| formula | system | functional | remark | result |
|---|---|---|---|---|
| free-standing wz-GaN(10-10) (bulk space group P6_3mc, thickness of 6 cation layers) | in-plane lattice relaxed, with areas as cut, bare | r2SCAN+rVV10 | not checked against measurements | mean bond length of N bound to 3 cations (at the surface) 1.87 Å; mean Bader charge of N bound to 3 cations (at the surface) -1.54 e; mean bond length of N bound to 4 cations (at the surface) 1.95 Å; mean Bader charge of N bound to 4 cations (at the surface) -1.58 e |
| free-standing wz-AlN(0001) (bulk space group P6_3mc, thickness of 7 cation layers) | 2×2 cell, with 3 × (OH⁻ added on the positive face and H⁺ added on the negative face) per 33 Å² cell | r2SCAN+rVV10 | not checked against measurements | mean bond length of N bound to 3 cations (at the polarization's negative face) 1.81 Å; mean Bader charge of N bound to 3 cations (at the polarization's negative face) -2.36 e; mean bond length of NH bound to 3 cations (at the polarization's negative face) 1.90 Å; mean Bader charge of NH bound to 3 cations (at the polarization's negative face) -1.63 e |